crystal	system	method	change in vacuum level on surface modification, aligned to the potential in the slab interior [eV]
initially bare monoclinic HfO2(-111), after replacing 1.5 O per nm² by 2 Br each	1.31 nm² cell	rev-vdW-DF2//r²SCAN+rVV10	0.62